First-principles data

Crystal; Theory; Remark; Result
a-Hf₂₉.₆Mg₃.₅La₁.₇O₆₅.₂; r²SCAN+rVV10; a learned potential made the glass; "density 8.960 g/cm³; Young's modulus 139 GPa; mean coordination of the cations 6.36; mean bond length 2.125 Å; formation energy -3.68 eV/atom"
amorphous Sn40In28Al25Ga7 oxide; r²SCAN+rVV10; a learned potential made the glass; "density 5.965 g/cm³; Young's modulus 135 GPa; mean coordination of the cations 5.52; mean bond length 2.037 Å; formation energy -2.12 eV/atom"
a-Si₂₃.₃Ca₁₅.₈Al₄.₈O₂₉.₂N₂₆.₉; r²SCAN+rVV10; a learned potential made the glass; "density 2.952 g/cm³; Young's modulus 120 GPa; mean coordination of the cations 4.76; mean bond length 2.055 Å; formation energy -2.25 eV/atom"
amorphous arsenic-antimony-sulfur (23 at.% As, 19 at.% Sb and 58 at.% S); r²SCAN+rVV10; a learned potential made the glass; "density 3.614 g/cm³; Young's modulus 16.5 GPa; mean coordination 2.46; mean bond length 2.393 Å; formation energy -0.129 eV/atom"
amorphous iron-cobalt-aluminum-phosphorus alloy (38 at.% Fe, 24 at.% Co, 14 at.% Al and 24 at.% P); r2SCAN; a learned potential made the glass; "density 6.535 g/cm³; mean coordination 11.7; mean bond length 2.537 Å; formation energy -0.215 eV/atom"
amorphous zirconium-phosphorus alloy (77 at.% Zr and 23 at.% P); r2SCAN; a learned potential made the glass; "density 6.235 g/cm³; mean coordination 11.9; mean bond length 3.087 Å; formation energy -0.659 eV/atom"
amorphous Sb33Ge14Se53; r²SCAN+rVV10; a learned potential made the glass; "density 5.056 g/cm³; Young's modulus 20.0 GPa; mean coordination 2.68; mean bond length 2.593 Å; formation energy -0.138 eV/atom"
non-crystalline Si–Y–Ge–O (25.3 at.% Si, 5.1 at.% Y, 3.8 at.% Ge and 65.8 at.% O); r²SCAN+rVV10; a learned potential made the glass; "density 2.870 g/cm³; Young's modulus 65.7 GPa; mean coordination of the cations 4.25; mean bond length 1.762 Å; formation energy -2.93 eV/atom"
a-Si₁₉.₈B₉.₄Al₆.₈O₆₄; r²SCAN+rVV10; a learned potential made the glass; "density 2.196 g/cm³; Young's modulus 60.1 GPa; mean coordination of the cations 3.77; mean bond length 1.593 Å; formation energy -2.87 eV/atom"
a-(Hf₀.₉₁Si₀.₀₉)O₂; r²SCAN+rVV10; a learned potential made the glass; "density 8.772 g/cm³; Young's modulus 152 GPa; mean coordination of the cations 6.12; mean bond length 2.075 Å; formation energy -3.66 eV/atom"
amorphous germanium-arsenic-selenium-sulfur (16 at.% Ge, 37 at.% As, 30 at.% Se and 17 at.% S); r²SCAN+rVV10; a learned potential made the glass; "density 4.066 g/cm³; Young's modulus 19.9 GPa; mean coordination 2.70; mean bond length 2.392 Å; formation energy -0.0880 eV/atom"
a-Si₁₈.₈B₁₀.₁Ba₃.₆Ge₃.₆O₆₃.₈; r²SCAN+rVV10; a learned potential made the glass; "density 2.724 g/cm³; Young's modulus 44.4 GPa; mean coordination of the cations 4.06; mean bond length 1.808 Å; formation energy -2.75 eV/atom"
a-HZO (Zr:Hf = 62:38); r²SCAN+rVV10; a learned potential made the glass; "density 6.997 g/cm³; Young's modulus 141 GPa; mean coordination of the cations 6.50; mean bond length 2.120 Å; formation energy -3.68 eV/atom"
amorphous Si91Mg9 oxynitride with 38% N; r²SCAN+rVV10; a learned potential made the glass; "density 2.635 g/cm³; Young's modulus 128 GPa; mean coordination of the cations 4.03; mean bond length 1.716 Å; formation energy -2.14 eV/atom"
glassy (SiO2)0.66(MgO)0.19(ZrO2)0.15; r²SCAN+rVV10; a learned potential made the glass; "density 2.892 g/cm³; Young's modulus 77.2 GPa; mean coordination of the cations 4.41; mean bond length 1.797 Å; formation energy -3.06 eV/atom"
a-IGTO (Sn:In:Ga = 47:29:24); r²SCAN+rVV10; a learned potential made the glass; "density 6.479 g/cm³; Young's modulus 125 GPa; mean coordination of the cations 5.55; mean bond length 2.062 Å; formation energy -1.82 eV/atom"
a-Hf₁₅Ti₁₃Zr₅.₃O₆₆.₇; r²SCAN+rVV10; a learned potential made the glass; "density 6.650 g/cm³; Young's modulus 133 GPa; mean coordination of the cations 6.09; mean bond length 2.051 Å; formation energy -3.54 eV/atom"
amorphous Si18Ge5Se50Te26.9; a learned potential; -; "density 4.014 g/cm³; number density 29.26 atoms/nm³; mean coordination 2.485"
a-Ta₁₈.₅Lu₆.₉Si₆O₆₈.₆; r²SCAN+rVV10; a learned potential made the glass; "density 7.020 g/cm³; Young's modulus 88.6 GPa; mean coordination of the cations 5.49; mean bond length 1.989 Å; formation energy -3.15 eV/atom"
a-Al₁₈.₅Ta₁₁.₁Mg₇.₄O₆₃; r²SCAN+rVV10; a learned potential made the glass; "density 5.285 g/cm³; Young's modulus 134 GPa; mean coordination of the cations 5.06; mean bond length 1.917 Å; formation energy -3.12 eV/atom"
a-La₂₁.₈Hf₁₅.₂O₆₃; r²SCAN+rVV10; a learned potential made the glass; "density 7.399 g/cm³; Young's modulus 92.8 GPa; mean coordination of the cations 6.48; mean bond length 2.340 Å; formation energy -3.74 eV/atom"
a-Hf₂₉.₃Sr₆O₆₄.₇; r²SCAN+rVV10; a learned potential made the glass; "density 8.558 g/cm³; Young's modulus 125 GPa; mean coordination of the cations 6.44; mean bond length 2.195 Å; formation energy -3.70 eV/atom"
amorphous antimony-tellurium (35 at.% Sb and 65 at.% Te); r²SCAN+rVV10; a learned potential made the glass; "density 5.898 g/cm³; Young's modulus 21.0 GPa; mean coordination 2.67; formation energy 0.0105 eV/atom"
a-Ta₁₄.₈Al₁₂.₂Hf₅.₉O₆₇.₁; r²SCAN+rVV10; a learned potential made the glass; "density 6.832 g/cm³; Young's modulus 122 GPa; mean coordination of the cations 5.41; mean bond length 1.947 Å; formation energy -3.21 eV/atom"
amorphous As47S53; a learned potential; -; "density 3.148 g/cm³; number density 36.32 atoms/nm³; mean coordination 2.473"
a-Zn₃₃.₆Ga₁₃.₁O₅₃.₃; r²SCAN+rVV10; a learned potential made the glass; "density 5.351 g/cm³; Young's modulus 86.5 GPa; mean coordination of the cations 4.20; mean bond length 1.951 Å; formation energy -1.68 eV/atom"
a-In₁₅.₃Sn₁₃.₈Al₈.₂O₆₂.₈; r²SCAN+rVV10; a learned potential made the glass; "density 6.044 g/cm³; Young's modulus 123 GPa; mean coordination of the cations 5.50; mean bond length 2.057 Å; formation energy -2.05 eV/atom"
a-Zn₃₅.₅Mg₁₄.₅O₅₀; r²SCAN+rVV10; a learned potential made the glass; "density 4.749 g/cm³; Young's modulus 91.3 GPa; mean coordination of the cations 4.12; mean bond length 1.983 Å; formation energy -1.88 eV/atom"
amorphous Si60B23Na17 oxide; r²SCAN+rVV10; a learned potential made the glass; "density 2.243 g/cm³; Young's modulus 50.7 GPa; mean bond length 1.748 Å; formation energy -2.81 eV/atom"
amorphous arsenic-antimony-selenium (31 at.% As, 15 at.% Sb and 54 at.% Se); r²SCAN+rVV10; a learned potential made the glass; "density 4.768 g/cm³; Young's modulus 15.9 GPa; mean coordination 2.49; mean bond length 2.512 Å; formation energy -0.0789 eV/atom"
amorphous Al31P25Si25B19 oxide; r²SCAN+rVV10; a learned potential made the glass; "density 2.329 g/cm³; Young's modulus 61.3 GPa; mean coordination of the cations 3.88; mean bond length 1.604 Å; formation energy -2.80 eV/atom"
a-Hf₂₀.₇Si₉Zr₃.₇O₆₆.₇; r²SCAN+rVV10; a learned potential made the glass; "density 6.952 g/cm³; Young's modulus 113 GPa; mean coordination of the cations 5.60; mean bond length 2.011 Å; formation energy -3.47 eV/atom"